First-principles data

RbCsO6 [Cmmm] / AM05 (remark: without LO-TO splitting) / highest optical phonon frequency at Γ 1344 cm^-1
Bi2Sb2S3Te3 [R-3m] / r2SCAN+D3(BJ) (remark: without LO-TO splitting) / highest optical phonon frequency at Γ 243 cm^-1
MgZn3SSe3 [Pmm2] / DFT (r2SCAN) (remark: without LO-TO splitting) / highest optical phonon frequency at Γ 312 cm^-1
CuCdScS3 [Cm] / DFT (r2SCAN) (remark: without LO-TO splitting) / highest optical phonon frequency at Γ 374 cm^-1
GaAlAs2 [P3m1], biaxially strained by +0.5% in the (0001) plane / DFT (PBEsol) (remark: without LO-TO splitting) / highest optical phonon frequency at Γ 352 cm^-1
CaBi2ZrO6 [R3] / DFT-LDA (remark: without LO-TO splitting) / highest optical phonon frequency at Γ 649 cm^-1
TaZnSi2 [P4/mmm] / PET-OMAD-S (machine-learned potential) (remark: without LO-TO splitting) / highest optical phonon frequency at Γ 288 cm^-1
TiSiO4 [Cmmm], applied [010]–[001] shear of +3% / DFT (PBEsol) (remark: without LO-TO splitting) / highest optical phonon frequency at Γ 849 cm^-1
Fr2BaCl4 [I4/mmm] / DFT (r2SCAN) (remark: without LO-TO splitting) / highest optical phonon frequency at Γ 228 cm^-1
Rb2CaCdF6 [Fm-3m] / DFT (PBEsol) (remark: without LO-TO splitting) / highest optical phonon frequency at Γ 486 cm^-1
Zn2SiO4 [Fd-3m] / MACE-MPA-0 (machine-learned potential) (remark: without LO-TO splitting) / highest optical phonon frequency at Γ 778 cm^-1
Ti3N [P6322] / DFT (PBEsol) (remark: without LO-TO splitting) / highest optical phonon frequency at Γ 601 cm^-1